- orthorhombic rhodium germanide, (0 1 1) surface plane: DFT-r2SCAN surface energy 1.34 J/m2
- BiIn(BO3)2 (C2), (110) surface: DFT-r2SCAN surface energy 0.69 J/m2
- Ge₃Nd₆S₁₄ (P3, trigonal), (011̄1) surface plane: r2SCAN+rVV10 surface energy 0.76 J/m2
- Ge₃Hf₃Zr₂ (Cmcm, orthorhombic), (1 1 0) surface plane: DFT-r2SCAN surface energy 2.06 J/m2
- C₂TaU (I4₁/amd, tetragonal), (0 0 1) surface plane: r2SCAN+rVV10 surface energy 1.88 J/m2
- Br₆CdPb₂ (P3̄1m, trigonal), (101̄2) surface plane: r2SCAN+rVV10 (remark: perhaps lowered by a distortion) surface energy 0.19 J/m2
- MoTiV₂ (Immm, orthorhombic), (1 1 0) surface plane: r2SCAN+rVV10 surface energy 2.85 J/m2
- Cl₂NbSe₂ (P1̄, triclinic), (0 0 1) surface plane: r2SCAN+rVV10 surface energy 0.13 J/m2